First-principles data

crystal & system & functional & remark & ZPE(adsorbed pre-reaction complex) − ZPE(separated reactants) [eV] \\
\hline
amorphous SiO2 with 4.1 OH per nm² & reaction (O)2Al(OiPr)* + H2O → (O)2Al(OH)* + iPrOH (co-reactant's ligand exchange; following O-H* + AlMe2(OiPr) → O-AlMe(OiPr)* + CH4 and then O-H* + O-AlMe(OiPr)* → (O)2Al(OiPr)* + CH4; the grafted Al is bonded to two O, one OH and one Si of the surface), 1.45 nm² cell & r²SCAN+rVV10 & includes a rearrangement of the surface; one patch of a glass that a learned potential made & 0.09 \\